## intermetallic SmPdZn (space group P-62m, #189)
r²SCAN results
remark: 4f moments left out
magnetic moment: 0.0 μB/atom

## neodymium nickel manganese oxide (Nd$_{4}$Ni$_{3}$MnO$_{12}$) (space group P-1, #2)
r2SCAN+U results
remark: 4f moments left out
magnetic moment: 0.3 μB/atom

## Pt3AuB (space group P-62m)
r²SCAN results
magnetic moment: 0.0 μB/atom

## palladium thallium antimonide (Pd$_{5}$TlSb) (space group P4/mmm, #123)
r²SCAN results
magnetic moment: 0.0 μB/atom

## NaZn2InTe4 (space group I-42m)
HSE06 results
magnetic moment: 0.0 μB/atom

## uranium osmium carbide (U$_{2}$OsC$_{2}$) (space group I4/mmm, #139)
r²SCAN results
magnetic moment: 0.0 μB/atom

## strontium monoaluminate (space group P2$_{1}$, #4)
r2SCANh results
magnetic moment: 0.0 μB/atom

## nickel zinc antimonide (Ni$_{6}$ZnSb) (space group P-6m2, #187)
r²SCAN results
remark: the magnetic order is undecided
magnetic moment: 0.0 μB/atom

## tetragonal Ag2BeSiTe4 (space group I-42m)
r2SCANh results
magnetic moment: 0.0 μB/atom

## intermetallic Ca$_{4}$Ni$_{3}$In$_{16}$ (space group P4/mmm, #123)
r²SCAN results
magnetic moment: 0.0 μB/atom

## intermetallic Ti$_{3}$MoGa$_{2}$ (space group P-3m1, #164)
PBEsol results
magnetic moment: 0.0 μB/atom

## Ga4Se3S (space group P63mc)
r2SCAN+rVV10 results
magnetic moment: 0.0 μB/atom

## intermetallic Ba$_{2}$Sn$_{2}$Bi (space group Cmmm, #65)
r2SCAN+rVV10 results
magnetic moment: 0.0 μB/atom

## ordered CdGeAs$_{1.5}$P$_{0.5}$ (space group C2, #5)
r²SCAN results
magnetic moment: 0.0 μB/atom

## vanadium oxide (V$_{8}$O) (space group C2/m, #12)
r2SCAN+rVV10 results
magnetic moment: 0.0 μB/atom

## LaSnSbO6 (space group P312)
r²SCAN results
magnetic moment: 0.0 μB/atom